- FrRb2I2Br (#8): r2SCAN+SOC (remark: doubtful: it includes the strain energy of another functional's geometry) ΔH_f -1.90 eV atom⁻¹
- MgScCu (Cmcm): LDA (remark: doubtful: it includes the strain energy of another functional's geometry) ΔH_f -0.16 eV atom⁻¹
- AgIn3As2Te2 (#115): SCAN+rVV10 ΔH_f -0.28 eV atom⁻¹
- Mg4SSe3 (Cm): MACE-MPA-0 (machine-learned potential) ΔH_f -1.30 eV atom⁻¹
- Zr5MoN6 (#187): HSE06 (remark: doubtful: it includes the strain energy of another functional's geometry) ΔH_f -1.46 eV atom⁻¹
- CsK2InCl6 (#148): r²SCAN ΔH_f -1.93 eV atom⁻¹
- La2Ir2Ag (Immm): GGA-PBEsol ΔH_f -0.49 eV atom⁻¹
- Zn2SiO4 (zinc silicate) (#227): GGA-PBEsol ΔH_f -1.99 eV atom⁻¹; vs observed: Zn2SiO4 (R-3): formation enthalpy -1636.7 kJ/mol (298 K)
- MgScZr2 (P4mm): MACE-MPA-0 (machine-learned potential) ΔH_f -0.01 eV atom⁻¹
- WAu5 (Cmmm): HSE06 ΔH_f 0.46 eV atom⁻¹
- HgInAlTe4 (#82): HSE06 ΔH_f -0.47 eV atom⁻¹
- Na4CuNCl2 (Immm): r²SCAN ΔH_f -1.03 eV atom⁻¹